With LC-ωPBE, we obtain for a neutral O vacancy (site 3 of 3) in Y2HfO5 [C2/c] (32-atom cell) (remark: doubtful) a theoretical widest gap near the Fermi level of 7.076 eV.
Calculations on bismuth on the sulfur site (Bi_S) in CuIn₃P₂S₂ [P-4m2] (1 in every 8 substituted) with HSE06 (remark: doubtful: it includes the strain energy of another functional's geometry) yield a substitution energy of 2.26 eV.
With rVV10, we obtain for a sheet of SnGeSe2 [P21/m] (2 layers) an ionization potential of 4.67 eV.
Calculations on a 2D form of Ga₃S₂Se [Cm] (1-layer) with TM (remark: doubtful) yield an ionization potential of 5.98 eV.
Calculations on HfPt3Pd4 [Immm] with PBEsol yield a lowest optical phonon at the zone centre (negative if imaginary) of 94.01 cm⁻¹.
Calculations on S₈Sn₆Te [Cm] with rev-vdW-DF2 yield a theoretical band gap of 0.00 eV.
Calculations on In₃Sc₁₀Te₃ [P-62m] with r²SCAN+SOC yield a density of states within about 0.4 eV of the Fermi level of 0.772 states/eV per atom.
With OFR2, we obtain for Ca2TiRh4As3 [P-4m2] a density of states within about 0.4 eV of the Fermi level of 0.604 states/eV per atom.
Calculations on ordered BaSe₀.₅Te₀.₅ [R-3m] with HSEsol yield a theoretical band gap of 2.33 eV.
Calculations on Pt4Pd5Zn [Pmmm] with PET-MAD-S 1.6 (machine-learned potential) yield a shear modulus (Hill average) of 39.46 GPa, a Young's modulus (Hill average) of 110.5 GPa, a Poisson's ratio (Hill average) of 0.401, a longitudinal speed of sound in a polycrystal of 3.944 km/s, a transverse speed of sound in a polycrystal of 1.605 km/s and an elastic Debye temperature of 219.7 K.
With HISS, we obtain for OSrTeZn [Cmc2₁] a mean electron effective mass of 0.23 electron masses.
Calculations on CSi₈Sn [Cm] with GFN1-xTB (tight binding) yield a transverse speed of sound in a polycrystal of 3.897 km/s and an elastic Debye temperature of 476.6 K.
Calculations on the (10-10) face of Ag₂CaGa [R-3m] (5.2 Å thick layer) with PET-OMat-S (machine-learned potential) yield a surface energy of 0.57 J/m².
With HISS, we obtain for the (001) surface of Li2O [P42/mnm] (12.2 Å film) an electron affinity of 1.23 eV.
With r²SCAN-L, we obtain for a neutral platinum monovacancy (V_Pt) (8-fold site) in Ca₂Ge₄Pt₃Ta [P-4m2] (30-atom supercell, referenced to the pure elements) (remark: doubtful: it includes the strain energy of another functional's geometry) a formation energy of 2.54 eV.
With r²SCAN, we obtain for AlAu₂SnSr [P4/nmm] a density of 9.013 g/cm³, a mean distance to the nearest neighbour of 2.785 Å and a mean distance from Sr to its 17 nearest neighbours of 3.547 Å.
Calculations on Cu₆NbTe₈W [P-4m2] with HSEsol yield a density of states within about 0.4 eV of the Fermi level of 0.433 states/eV per atom.
Calculations on a neutral tin-on-sulfur antisite defect (Sn_S) (site 4 of 4) in Pt₂S₈SnTi [P2/m] (periodic cell with 24 atoms) with r²SCAN+rVV10 yield a mean outward shift of the defect site's first shell of neighbours of -0.032 Å and a largest shift of a host atom of 0.198 Å.
With r²SCAN+rVV10, we obtain for ruthenium on the zirconium site (Ru_Zr) in pyrochlore La₂O₇Zr₂ (1 in every 8 substituted) a theoretical gap between filled and empty levels of 0.662 eV.
With r²SCAN, we obtain for a neutral nickel-on-zinc antisite defect (Ni_Zn) in CNi₆Zn₂ [Fm-3m] (periodic cell with 36 atoms) a density of states within about 0.4 eV of the Fermi level of 0.571 states/eV per atom, a spin polarisation near the Fermi level of -20.29 %, a net spin moment of the cell of 1.86 μB and a largest spin moment on one atom of 0.990 μB.
With LDA+SOC, we obtain for ordered LaP₀.₅As₀.₅ [R-3m] a density of states within about 0.2 eV of the Fermi level of 0.111 states/eV per atom.
With PBEsol, we obtain for Hf₅N₆Zr [P-6] a formation energy of -1.64 eV per atom.
Calculations on Zr6SeS3 [Amm2] with PET-MAD-S 1.6 (machine-learned potential) yield a shear modulus (Hill average) of 45.08 GPa, a Young's modulus (Hill average) of 111.4 GPa, a highest zone-centre vibration of the computed cell of 299.9 cm⁻¹, an energy of mixing from Zr3Se2 and Zr3S2 in the I4/mmm structure of 12.81 meV/atom, a Poisson's ratio (Hill average) of 0.236 and a longitudinal speed of sound in a polycrystal of 4.710 km/s.
With r²SCAN+SOC, we obtain for the (11-20) surface of NaZr2AsTe2 [R-3m] (4.0 Å film) an electron affinity of 4.10 eV.